DFT results

formula	case	theory	remark	SD of E_form over sites (charge state -1) [eV]
amorphous indium gallium tin oxide (In:Ga:Sn = 4:1:1 in atomic ratio) with interstitial hydrogen	electron chemical potential at the CBM, ½H2 as the reservoir	HISS	a learned potential made the glass; not checked against measurements; some of its traps are shallow in r2SCAN, and may ionise in a larger cell	0.64